Calculated properties

| crystal | space group | theory | result |
|---|---|---|---|
| IrAgCu6 | P4/mmm | PET-MAD-S 1.6 (machine-learned potential) | shear modulus (Hill average) 59.55 GPa; Young's modulus (Hill average) 157.8 GPa; elastic constant C11 193.8 GPa; elastic constant C12 124.7 GPa; elastic constant C13 130.3 GPa; elastic constant C33 190.6 GPa |
| Ti3MoCN | Imm2, no. 44 | MACE-MPA-0 (machine-learned potential) | shear modulus (Hill average) 91.89 GPa; Young's modulus (Hill average) 233.8 GPa; Poisson's ratio (Hill average) 0.272; longitudinal speed of sound in a polycrystal 7.185 km/s; transverse speed of sound in a polycrystal 4.021 km/s; elastic Debye temperature 567.7 K |
| Hf2Ti2Al3 | P6/mmm, no. 191 | PET-OMat-S (machine-learned potential) | shear modulus (Hill average) 74.18 GPa; Young's modulus (Hill average) 181.8 GPa; elastic constant C11 204.0 GPa; elastic constant C12 57.76 GPa; elastic constant C13 66.16 GPa; elastic constant C33 205.6 GPa |
| HfSi | Fm-3m, no. 225 | PET-OMAD-S (machine-learned potential) | shear modulus (Hill average) 48.27 GPa; Young's modulus (Hill average) 127.8 GPa; elastic constant C11 311.8 GPa; elastic constant C12 25.71 GPa; elastic constant C44 18.41 GPa; Poisson's ratio (Hill average) 0.324 |
| La2SbTe | P4/mmm, no. 123 | PET-OMat-S (machine-learned potential) | shear modulus (Hill average) 25.86 GPa; Young's modulus (Hill average) 67.01 GPa; elastic constant C11 87.69 GPa; elastic constant C12 60.26 GPa; elastic constant C13 14.09 GPa; elastic constant C33 139.6 GPa |
| ordered Mg0.2Hg0.8S | R3m, no. 160 | PET-OMAD-S (machine-learned potential) | shear modulus (Hill average) 14.32 GPa; Young's modulus (Hill average) 39.69 GPa; elastic constant C11 83.57 GPa; elastic constant C12 49.29 GPa; elastic constant C13 42.60 GPa; elastic constant C33 86.57 GPa |
| MgTi2Rh3 | P4/mmm, no. 123 | PET-OMat-S (machine-learned potential) | shear modulus (Hill average) 38.95 GPa; Young's modulus (Hill average) 107.0 GPa; elastic constant C11 167.9 GPa; elastic constant C12 148.9 GPa; elastic constant C13 112.6 GPa; elastic constant C33 181.2 GPa |
| Cs2AuBr | R-3m, no. 166 | vdW-DF2 | shear modulus (Hill average) 5.08 GPa; Young's modulus (Hill average) 13.22 GPa; elastic constant C11 17.64 GPa; elastic constant C12 5.93 GPa; elastic constant C13 9.42 GPa |
| AgAuCd2Ga2Te6 | P1 | MACE-MPA-0 (machine-learned potential) | shear modulus (Hill average) 12.54 GPa; Young's modulus (Hill average) 33.81 GPa; highest zone-centre vibration of the computed cell 191.7 cm⁻¹; energy of mixing from AgCdGaTe3 and AuCdGaTe3 in the Cm structure 0.750 meV/atom; Poisson's ratio (Hill average) 0.348; longitudinal speed of sound in a polycrystal 3.006 km/s |
| GaPOS3 | P1, no. 1 | SevenNet-0 (machine-learned potential) | shear modulus (Hill average) 13.01 GPa; Young's modulus (Hill average) 32.62 GPa; Poisson's ratio (Hill average) 0.253; longitudinal speed of sound in a polycrystal 3.804 km/s; transverse speed of sound in a polycrystal 2.186 km/s; elastic Debye temperature 259.4 K |
| ScAu2Zn | P4/mmm, no. 123 | MACE-MPA-0 (machine-learned potential) | shear modulus (Hill average) 28.91 GPa; Young's modulus (Hill average) 78.84 GPa; elastic constant C11 125.4 GPa; elastic constant C12 87.19 GPa; elastic constant C13 85.35 GPa; elastic constant C33 105.5 GPa |
| Cs2ZnTiTe4 | I-42m, no. 121 | DFT (PBEsol) | shear modulus (Hill average) 10.79 GPa; Young's modulus (Hill average) 27.31 GPa; elastic constant C11 33.21 GPa; elastic constant C12 11.14 GPa; elastic constant C13 9.07 GPa |